{"formula": "alpha-Bi₂SeO₅", "sg": "Aem2, #39", "case": "under biaxial strain of +3% in the (001) plane", "xc": "SevenNet-l3i5+D3(BJ) (machine-learned potential)", "strain energy [meV atom⁻¹]": 6.096, "average in-plane stress (tensile positive) [GPa]": 1.863}
{"formula": "ZnO", "sg": "P3m1", "case": "-2.4% biaxial strain in the (0001) plane", "lab value": "unstrained ZnO (P63mc): band gap 3.44 eV", "xc": "GW (G₀W₀@HSE06)", "calculated E_gap [eV]": 2.98}
{"formula": "tetragonal Ca₂Li₂SeTeF₂", "sg": "P4mm, #99", "xc": "SevenNet-0 (machine-learned potential)", "cell volume per atom [Å³/atom]": 19.0}
{"formula": "monoclinic WMoAl₂", "sg": "Pm, #6", "xc": "DFT (r2SCAN)", "average Al-site bond length (11 nearest neighbors) [Å]": 2.772}
{"formula": "monoclinic Ge₅S₂SeTe₂", "sg": "C2/m, #12", "xc": "hybrid DFT (HSE06)", "remark": "doubtful", "conduction-band effective mass [mₑ]": 0.14}
{"formula": "tetragonal YAg₂Ga₂", "sg": "I4/mmm, #139", "xc": "PET-MAD-S 1.6 (machine-learned potential)", "G_VRH [GPa]": 26.24, "Young's modulus (Voigt–Reuss–Hill average) [GPa]": 71.80, "elastic stiffness c11 [GPa]": 102.3, "elastic stiffness c12 [GPa]": 87.71, "elastic stiffness c13 [GPa]": 77.06, "elastic stiffness c33 [GPa]": 130.3}
{"formula": "orthorhombic CdHgZnS₃", "sg": "Imm2, #44", "xc": "Stillinger-Weber (force field)", "cell volume per atom [Å³/atom]": 23.1}
{"formula": "AgMn2TlTe4", "sg": "I-42m", "xc": "DFT (PBEsol)", "magnetic moment [μB/atom]": 0.00}
{"formula": "Al5N2P2Sb", "sg": "R3m", "case": "+2.25% uniaxial strain along [11-20], other dimensions held", "xc": "DFT (PBEsol)", "wavenumber of the lowest-lying optical phonon at the Brillouin zone centre (negative if imaginary) [cm^-1]": 44.15}
{"formula": "tetragonal Pb₃In₂O₅Se", "sg": "P4/mmm, #123", "xc": "HSE12s", "calculated E_gap [eV]": 0.69}
{"formula": "CaRh3GaGe", "sg": "P-6m2", "xc": "MS-PBEl", "calculated E_gap [eV]": 0.00}
{"formula": "tetragonal SrYSi", "sg": "P4/nmm, #129", "case": "lattice parameters set to SrYGa values", "xc": "hybrid DFT (HSE06)", "calculated E_gap [eV]": 0.00}
{"formula": "pyrite platinum pernitride", "case": "uniaxially strained by +1.5% along [001]", "xc": "DFT (r2SCAN)", "cell volume per atom [Å³/atom]": 9.4}
{"formula": "monoclinic Mg₂CdTeSe₂", "sg": "P2₁, #4", "xc": "DFT (r2SCAN)", "conduction-band effective mass [mₑ]": 0.19}
{"formula": "trigonal PbSiCSn", "sg": "P3m1, #156", "xc": "optB88-vdW", "DOS within ~0.2 eV of EF [states/eV per atom]": 0.327, "mean Fermi speed [10⁵ m/s]": 7.458}
{"formula": "rhombohedral MgCd₃SeTe₃", "sg": "R3m, #160", "xc": "DFT (PBEsol)", "hole eff. mass (directional harmonic avg.) [mₑ]": 0.197, "G_VRH [GPa]": 14.09, "Young's modulus (Voigt–Reuss–Hill average) [GPa]": 37.99, "elastic stiffness c11 [GPa]": 65.23, "elastic stiffness c12 [GPa]": 32.67}